Calculated properties

According to r2SCAN+rVV10, NbW<sub>3</sub>S<sub>7</sub>Se [Pm, monoclinic] ((001) biaxial strain, ε<sub>∥</sub> = +2%, ε<sub>⊥</sub> = 0) (remark: doubtful: the average over energy may be far from the value at the Fermi level itself, and can even change the other way) has an electronic density of states near the Fermi level (within about 0.4 eV) of 0.214 states/eV per atom. According to r2SCAN+D3(BJ), ordered NbMoS<sub>2.5</sub>Se<sub>1.5</sub> [P3m1, trigonal] (remark: doubtful) has an electronic density of states near the Fermi level (within about 0.4 eV) of 0.356 states/eV per atom.